A Ga atom (bonded to 5 O; 3.86 Å from the defect) at interstitial H (charge -1; as a hydroxyl; nearest metals Zn at 2.4 Å, Zn at 2.5 Å, Zn at 2.8 Å, In at 2.9 Å and Ga at 2.9 Å) in amorphous oxide with a metal composition of In:Ga:Zn = 1:3:2 was studied in r2SCAN (remark: not checked against measurements; a learned potential made the glass; metals trap two of the electrons, and in HSE06 such forms are almost never as stable as charge +1; without the cell's charged background, about 0.2 eV higher per unit of positive charge; with the core hole its sign may differ), where its initial-state chemical shift of the Ga 1s binding energy from its mean in the defect-free film equals -0.68 eV and its defect-induced initial-state shift in the Ga 1s binding energy of the same atom equals -0.09 eV.